First-principles data

At the LDA level, rhombohedral NbTaLiKSe6 [#146] shows a calculated band gap of 0.4 eV.